Computed values

| crystal | symmetry | case | method | result |
|---|---|---|---|---|
| HfW3Mo4N8 | Pm, monoclinic | Se dopant on a N site (site 2 of 8), site fraction 1/16 | HSE06 | density of states within about 0.4 eV of the Fermi level 0.233 states/eV per atom |
| YSc4Hf | Amm2, orthorhombic | Ti dopant on an Y site, site fraction 1/6 | PBEsol | substitution energy 0.28 eV |
| Ba2SrCaO4 | P4/mmm | - | SCAN+rVV10 | formation energy -2.92 eV per atom |
| ScMnGe | P4/nmm, tetragonal | (0 0 1) surface plane, thickness t = 20.2 Å | optB86b-vdW | work function 3.42 eV |
| PdPt7Sn | Imm2, orthorhombic | - | r2SCAN | density 18.69 g/cm³; mean distance to the nearest neighbour 2.786 Å; lattice constant a 4.003 Å; lattice constant b 8.436 Å; lattice constant c 8.369 Å; mean distance from Pd to its 12 nearest neighbours 2.808 Å |
| lutetium trifluoride (LuF3) | Pm-3m, cubic | Ba dopant on a Lu site, site fraction 1/8 | r2SCAN | computed widest gap near the Fermi level 6.977 eV; computed gap between filled and empty levels 0.000 eV |
| IrCo6Ni5 | Cmmm, orthorhombic | Cu dopant on a Co site (next to 4 Co, 2 Ir and 6 Ni), site fraction 1/18 | r2SCAN | density of states within about 0.4 eV of the Fermi level 0.859 states/eV per atom; spin polarisation near the Fermi level -63.43 %; net spin moment of the cell 45.73 μB; largest spin moment on one atom 2.039 μB |
| barium metaniobate (BaNb2O6) | Pbam, orthorhombic | - | HSEsol | mean electron effective mass 0.87 electron masses |